crystal  symmetry  theory  mixing enthalpy with respect to Pbcn Ir$_{2}$S$_{3}$ and Pbcn Ir$_{2}$Te$_{3}$ [meV atom⁻¹]
Ir8Te3S9  P1  DFT-PBEsol  148.1